Computed values

formula & system & method & remark & result \\
\hline
free-standing GeO₂(100) (α-PbO₂-type parent phase, Pbcn, No. 60, thickness of 2 cation layers) & indexed on a 4.3 × 5.3 × 4.8 Å cell, bare & r2SCAN+rVV10 & not checked against measurements; the film left that phase as it relaxed, and what it became depends on the search & mean cation Bader charge in cation layer 1 (counted from the surface, mean of both faces) 2.46 e \\
freestanding (100)-oriented film of θ-phase Al₂O₃ (C2/m, 6 cation layers thick) & indexed on a 11.8 × 2.9 × 5.6 Å cell, 2×1 cell, with 1 × (3 O replaced by 2 N) on each face per 33 Å² cell & r2SCAN+rVV10 & not checked against measurements & mean cation Bader charge in cation layer 1 (counted from the surface, mean of both faces) 2.45 e; mean cation Bader charge in cation layer 2 (counted from the surface, mean of both faces) 2.50 e; mean cation Bader charge in cation layer 3 (counted from the surface, mean of both faces) 2.51 e \\